First-principles data

Calculations on the reaction Ge-O-H* + ZnEt2 → Ge-O-ZnEt* + C2H6 (next cycle's ligand exchange; following O-H* + GeCl4 → O-GeCl3* + HCl and then O-GeCl3* + H2O → O-GeCl2(OH)* + HCl and then O-GeCl2(OH)* + H2O → O-GeCl(OH)2* + HCl and then O-GeCl(OH)2* + H2O → O-Ge(OH)3* + HCl; the grafted Ge is bonded to one O of the surface) on (101) face of α-cristobalite (SiO₂) bearing 4.9 single silanols (≡Si–OH) per square nanometre (1.63 nm² cell) with r2SCAN+rVV10 (remark: other bonds change too) yield a computed post-reaction bandgap of the thin slab with surface states included and any volatile product desorbed of 4.63 eV.